compound; system; method; remark; result
p(2×1)-O/Mo(110) (0.5 ML, threefold hollow); "C atom (in CHO2; bonded to H and 2 O) of reacted HCOOH (split into CHO2 (on Mo) and H (on O)), coverage = 0.89/nm2"; RPBE ΔSCF on r²SCAN+rVV10 geometries; other products may be lower; Fermi-referenced C 1s XPS binding energy calibrated to a single measured peak 286.83 eV
a-HfO2 (6.7 OH/nm²); "C atom (bonded to 3 H and C; the higher in binding energy of 2 such) of intact adsorbed iPrOH, coverage = 0.84/nm2"; HSE06 ΔSCF on r²SCAN+rVV10 geometries; "its lab check passed, but had no case like this; one small patch, and a learned potential made the glass"; C 1s BE (vs. E_vac of the adsorbate-free surface, one-point calibration to experiment) 289.92 eV
pristine (0001) facet of β-phase Si3N4; "C atom (in C9H24HfN3; bonded to 3 H, C and Hf) of the adsorbed product of the step Hf(NEtMe)4 → Hf(NEtMe)3* + NEtMe*, coverage = 0.67/nm2"; PBEsol ΔSCF on r²SCAN+rVV10 geometries; "its lab check passed, but had no case like this; the surface is metastable, as it has a lower form; the product may have lower forms"; C 1s BE (vs. E_vac of the adsorbate-free surface, one-point calibration to experiment) 291.54 eV
SiO2 (amorphous, dried, strained and exposed Si, free OH: 1.4/nm²); "C atom (in C5H13AlO; bonded to 3 H and C; one of 2 alike) of reacted AlMe2(OiPr) (inserted into a surface Si-O bond), coverage = 0.69/nm2"; PBEsol ΔSCF on r²SCAN+rVV10 geometries; "its lab check passed, but had no case like this; one small patch, and a learned potential made the glass; the surface is metastable, as it has a lower form; other products may be lower"; C 1s BE (vs. E_vac of the adsorbate-free surface, one-point calibration to experiment) 291.13 eV
hydroxylated α-Al2O3(0001), with 15.3 bridging OH per nm²; "C atom (in C6H16HfN2; bonded to 3 H and C; one of 2 alike) of the adsorbed product of the step O-H* + O-Hf(NEtMe)3* → (O)2Hf(NEtMe)2* + HNEtMe (earlier: Hf(NEtMe)4 binds at O-H and loses NEtMe as HNEtMe), coverage 0.73 per nm²"; PBEsol ΔSCF on r²SCAN+rVV10 geometries; "its lab check passed, but had no case like this; the product may have lower forms"; C 1s BE (vs. E_vac of the adsorbate-free surface, one-point calibration to experiment) 288.89 eV
bare Ru(0001); "C atom (bonded to O and W, and to 3 Ru of the surface; one of 2 alike) of intact adsorbed W(CO)6, coverage 0.99 per nm²"; RPBE ΔSCF on r²SCAN+rVV10 geometries; "its lab check passed, but had no case like this; at best metastable, as a reacted form is lower"; Fermi-referenced C 1s XPS binding energy calibrated to a single measured peak 285.07 eV
clean Ir(111) surface; "C atom (bonded to 3 H and N; one of 10 alike) of intact adsorbed Ta(NMe2)5, coverage = 0.98/nm2"; PBEsol ΔSCF on r²SCAN+rVV10 geometries; "its lab check passed, but had no case like this; partly dissociated, with a bond stretched by over 18%; the hole is probably overscreened in this small cell; a charge-transfer final state, so the main line may lie higher"; Fermi-referenced C 1s XPS binding energy calibrated to a single measured peak 285.62 eV
Si(100)-(2×1), with one H on each dimer atom; "C atom (in C3H7O; bonded to 3 H and C; one of 2 alike) of reacted acetone (turned into C3H7O (with H from the slab, on Si)), coverage 0.85 per nm²"; HSE06 ΔSCF on r²SCAN+rVV10 geometries; other products may be lower; C 1s BE (vs. E_vac of the adsorbate-free surface, one-point calibration to experiment) 289.47 eV